Calculated properties

With AM05, we obtain for ScCu2Zn (space group P4/mmm) (P4/mmm order with 67% unlike pairs) (remark: doubtful: it includes the strain energy of another functional's geometry) an energy relative to the Fm-3m order of 187.2 meV/atom. Calculations on Ba2MgWO6 (space group P4/mmm) (P4/mmm order with 67% unlike pairs) with DFT (r2SCAN) yield an energy relative to the Fm-3m order of 100.8 meV/atom. With hybrid DFT (HSE06), we obtain for ScCo2Sn (space group Pm-3m) (remark: doubtful: it includes the strain energy of another functional's geometry) an energy relative to the Fm-3m order of 140.0 meV/atom. With SevenNet-l3i5 (machine-learned potential), we obtain for Ba2MnTeO6 (space group P4/mmm) (P4/mmm order with 67% unlike pairs) an energy relative to the Fm-3m order of 61.43 meV/atom.